Simulation summary

gas-phase dissociative electron attachment e⁻ + Sb(SiMe3)Cl2 → SbCl2 + SiMe3⁻ by ωB97M-V//ωB97X-D3(BJ) (remark: not checked against measurements) => thermochemical threshold at 0 K 1.68 eV
the gas-phase dissociative ionization e⁻ + Sn(GeH3)Cl3 → SnCl3 + GeH3⁺ + 2 e⁻ by CCSD(T)//ωB97X-D3(BJ) (remark: not checked against measurements) => thermochemical threshold at 0 K 10.69 eV
the gas-phase dissociative ionization e⁻ + SbCl2(OSiMe3) → SbCl(OSiMe3) + Cl⁺ + 2 e⁻ by PBE0-D3(BJ)//ωB97X-D3(BJ) (remark: not checked against measurements) => thermochemical threshold at 0 K 16.50 eV
gas-phase dissociative electron attachment e⁻ + SiMe2(OtBu) → SiMe2 + OtBu⁻ by CCSD(T)//ωB97X-D3(BJ) (remark: not checked against measurements) => thermochemical threshold at 0 K 1.96 eV